adsorbed Hf(NH<sub>3</sub>)Cl<sub>2</sub> on Hf/N-terminated HfN(100) by rev-vdW-DF2 (remark: the program warned about an electronic state) => shortest bond from adsorbate Hf to surface N 2.15 Å, shortest bond from adsorbate Hf to surface Hf 3.15 Å, shortest bond from adsorbate Cl to surface Hf 2.63 Å, Hf-Cl bond length within the adsorbate 2.50 Å, Hf-N bond length within the adsorbate 2.39 Å, longest N-H bond length within the adsorbate 1.03 Å